Calculated properties

Crystal	Space group	experimental value	Method	Spin moment of U [μB]
UAs2	P4/nmm	ordered moment = 1.6 μB (tetragonal, for U, neutron diffraction)	revPBE	1.54
URu2Si2	I4/mmm, tetragonal	ordered moment = 0.03 μB (for U, approximate saturation moment)	r²SCAN+rVV10	2.23